{"compound": "bare m-HfO2(-111)", "system": "reaction AlMe2(OiPr) → AlMe(OiPr)* + Me* (dissociative adsorption), computational cell spanning 1.31 nm^2", "method": "transition-state theory on r2SCAN+rVV10", "remark": "this method missed its lab check on barriers; a lower path may exist", "log10(kf/s⁻¹) at 100 °C starting from the adsorbed pre-reaction complex": 4.6, "log10(kf/s⁻¹) at 200 °C starting from the adsorbed pre-reaction complex": 6.3, "log10(kf/s⁻¹) at 300 °C starting from the adsorbed pre-reaction complex": 7.4, "log10(kf/s⁻¹) at 400 °C starting from the adsorbed pre-reaction complex": 8.2}
{"compound": "reaction Ru(acac)3* + O* → Ru(acac)2* + CH3C(O)2CHC(CH3)O* on Ru(10-15) precovered with 5.9 O per nm²", "system": "1.69 nm² cell, acac: acetylacetonate", "method": "harmonic transition-state theory on r2SCAN+rVV10//rev-vdW-DF2", "remark": "the same calculation in rev-vdW-DF2 missed its lab check on clean surfaces' barriers; the layer rearranges into a higher form than its reference, and a lower one may exist; the search may have missed a lower arrangement of the layer; the barrier may be too low, as DFT didn't follow the whole path; DFT didn't follow the whole path; may be too fast, as any rise to the separated fragments isn't counted", "log10 of the forward rate constant in site⁻¹ s⁻¹ at 200 °C and unit coverages": -8.0, "log10 of the forward rate constant in site⁻¹ s⁻¹ at 300 °C and unit coverages": -4.5, "log10 of the forward rate constant in site⁻¹ s⁻¹ at 400 °C and unit coverages": -2.0}
{"compound": "w-AlN", "system": "Os_Al defect, charge +2, spin 1/2, about Cs symmetry, nucleus: N with 1 Os at 1.94 Å and 3 Al at 1.94 to 1.95 Å, 1.94 Å from the atom with the most spin", "method": "DFT-HSE06", "¹⁴N principal hyperfine coupling constant (smallest in magnitude) [MHz]": -1.76, "¹⁴N A-tensor eigenvalue of intermediate magnitude [MHz]": 2.56, "principal ¹⁴N hyperfine coupling constant of largest magnitude [MHz]": -2.85, "core spin-polarisation contribution to the ¹⁴N Fermi contact term [MHz]": -0.56}
{"compound": "α-cristobalite SiO2(101) with a single-silanol density of 4.9 nm⁻²", "system": "band of the Si-O stretch of OH bonded to Si (one mode per cell) at the reacting site after the step O-HfCl3* + H2S → O-HfCl2(SH)* + HCl (earlier: HfCl4 binds at O-H and loses Cl as HCl), slab model with a cell area of 1.6 nm²", "method": "DFT-PBEsol", "remark": "such values missed their lab check in r2SCAN+rVV10; the product may have lower forms", "harmonic vibrational wavenumber ν̃ [1/cm]": 935}